At the DFT-r2SCAN level, Ga2SeS2 [Cc] shows a calculated band gap of 1.68 eV.

At the DFT-r2SCAN level, Sc6IrAu5 [Cmmm] shows a states at the Fermi level per eV per atom of its element (Sc 3d) of 0.68, a states at the Fermi level per eV per atom of its element (Ir 5d) of 0.28 and a states at the Fermi level per eV per atom of its element (Au 5d) of 0.10.

At the DFT-r2SCAN level, VO(AsO4) [Pna21] shows an energy above hull of 66 meV/atom, a cohesive energy of 4.91 eV/atom and a density of 3.62 g/cm³.

According to r²SCAN+U, MgMn3(P2O7)2 [P21/c] has an electron mass (at 5° from a) of 0.53 m_e, an electron mass (along b) of 0.55 m_e and an electron mass (at 5° from the normal to the ab plane) of 0.58 m_e.

At the DFT-r2SCAN level, CoRuAlSi [Pmmm] shows a nearest neighbours (Co–Al) of 2.48 Å and a nearest neighbours (Ru–Si) of 2.48 Å.

At the DFT-r2SCAN level, ordered BeTe0.5Se0.5 [P-4m2] shows a hole mass (in the ab plane) of 0.36 m_e and a hole mass (along c) of 0.52 m_e.

According to DFT-HSE06, SrSc(BO3)2 [R-3] has a calculated band gap of 0.00 eV.

According to r²SCAN+rVV10, CsRb2CdBr5 [I4/mcm] has an electron mass (in the ab plane) of 0.51 m_e and an electron mass (along c) of 0.44 m_e.

According to DFT-HSE06, Y3MoO7 [C2221] has a sizes of the largest moments within atomic spheres (Mo) of 0.52 μB.

At the r²SCAN+rVV10 level, Tl4Pm3BiS8 [R-3m] shows a hole mass (in the ab plane) of 0.52 m_e and a hole mass (along c) of 0.25 m_e.

According to DFT-HSE06, La2Ni3PdSb4 [P-4m2] has a calculated band gap of 0.00 eV.

According to DFT-HSE06, LaIr2GeAs [P4/nmm] has a calculated band gap with spin-orbit coupling of 0.00 eV.